{"formula": "Co2Ga2IrMn2Pt", "sg": "P-4m2", "case": "neutral Ir_Co center (site 2 of 2), 32-atom supercell", "xc": "r²SCAN", "mean density of states in a window of roughly ±0.4 eV centred on E_F [states/eV per atom]": 0.387, "spin polarization P close to the Fermi level [%]": 33.13, "total magnetic moment per cell [Bohr magnetons]": 37.71, "largest on-site spin moment [Bohr magnetons]": 3.571}
{"formula": "CrSnO2", "sg": "R-3m", "xc": "LDA", "mean density of states in a window of roughly ±0.4 eV centred on E_F [states/eV per atom]": 0.201, "spin polarization P close to the Fermi level [%]": 36.38, "largest on-site spin moment [Bohr magnetons]": 2.827}
{"formula": "Ba2In3SnZn4", "sg": "C222", "xc": "r²SCAN", "mean density of states in a window of roughly ±0.4 eV centred on E_F [states/eV per atom]": 0.386}
{"formula": "SiTi2Zn5", "sg": "Pbam", "case": "(100) surface plane, film 8.2 angstroms in thickness", "xc": "HSE06", "computed band gap [eV]": 0.0}
{"formula": "Al4NiPt4Ru3", "sg": "Cm", "case": "neutral V_Al center (next to 4 Pt and 3 Ru), 36-atom supercell", "xc": "r²SCAN", "mean density of states in a window of roughly ±0.4 eV centred on E_F [states/eV per atom]": 0.721}
{"formula": "Ni3Si (trinickel silicide)", "sg": "Pm-3m", "xc": "HSE06", "remark": "doubtful: it includes the strain energy of another functional's geometry", "formation energy from the elements [eV atom⁻¹]": -0.4, "observed": "formation enthalpy = -148.5 kJ/mol, or -0.3848 eV/atom (L12)"}
{"formula": "GeBi2Sb2Te7", "sg": "P-3m1", "case": "Cl substituting for Te (next to 3 Sb), 1 in 21", "xc": "rev-vdW-DF2", "remark": "doubtful", "substitution energy [eV]": -0.3}
{"formula": "SrScPt2Zn", "sg": "I-4m2", "case": "(100) surface, 4.2 Å film", "xc": "r²SCAN+SOC", "electron work function [eV]": 3.2}